Calculated properties

hexagonal Au₂Ga (P6₃/mmc, #194) by PBE (remark: doubtful: it includes the strain energy of another functional's geometry) → energy of formation -0.08 eV per atom
SnSiGe2 (P-4m2), +2.4% uniaxial strain along [001] by PBEsol (remark: without LO-TO splitting) → top optical phonon 352 cm⁻¹